With DFT (r2SCAN), we obtain for interstitial Al at the Σ5 (210)[001] symmetric tilt grain boundary in rock-salt TiN (most stable interstitial site, one solute atom per 0.80 nm²) (remark: not checked against measurements) an E_seg relative to a bulk TiN interstitial site (negative = bound) of -7.36 eV.